## S1 Se3 W2 (P3m1, No. 156), neutral tungsten vacancy (site 1 of 4), relative to the pure elements, supercell of 48 atoms
LDA results
remark: doubtful: it includes the strain energy of another functional's geometry
ΔE_f: 5.02 eV

## Ag1 Co1 Cu5 (I4mm, No. 107), neutral copper vacancy (site 5 of 5), 35-atom host supercell
r²SCAN results
average outward displacement of the defect's nearest neighbors: -0.029 Å
maximum host-atom displacement: 0.068 Å